First-principles data

MACE-MPA-0 (machine-learned potential) run on Mg5Co (#123) (remark: doubtful: it relaxed to a cell whose proportions differ from the given one's by over 8%) finished: energy of formation = 0.07 eV/atom
PBEsol run on Zn3SSe2 (#157) finished: energy of formation = -0.71 eV/atom